First-principles data

InGaZnO₄ (amorphous), O atom (neighbours Ga at 1.84 Å (which has 4 O), Ga at 1.84 Å (4 O), Zn at 2.03 Å (4 O); 3.77 Å from the defect) at an O vacancy (charge 0; the missing O was bonded to 1 In and 2 Ga; nearest metals Ga at 1.9 Å, In at 2.2 Å, Ga at 3.0 Å, In at 3.0 Å and Zn at 3.5 Å), spectral broadening 1 eV, measured ZnO peak used as the energy calibration standard | r2SCAN with half a core hole (remark: not checked against measurements; a learned potential made the glass; includes a lasting rearrangement of the glass) | absolute height of the 1st of 3 peaks in the oxygen K-edge absorption spectrum 1.30 Mb | O K-edge absorption cross section at the 2nd of 3 peaks 0.83 Mb | O K-edge XAS peak height (absolute cross section, 3rd of 3 peaks) 0.51 Mb